Calculated properties

Task: estimate the Stillinger-Weber (force field) result for orthorhombic Hg4CdSeTe4 (Imm2, #44).
Answer: lowest zone-center optical phonon frequency (negative if imaginary) 34.30 cm^-1

Q: What does PBEsol give for tetragonal Al3MgBa (I-4m2, #119)?
A: The atomic volume is 24.4 Å3/atom.

Task: estimate the HSE06 result for ZnGaAsS (R3m) (+0.8% biaxial strain in the (0001) plane).
Answer: calculated smallest direct gap 1.811 eV, energy relative to the unstrained structure 1.376 meV per atom and mean in-plane stress (negative in compression) 1.259 GPa

Task: estimate the HSE06 result for cubic Pd4AuDy (F-43m, #216).
Answer: atomic volume 17.7 Å3/atom